DFT results

P4O2S2TeSe in Cm
functional: r²SCAN+D3(BJ)
mean distance from the P site to its first shell of neighbours: 1.914 Å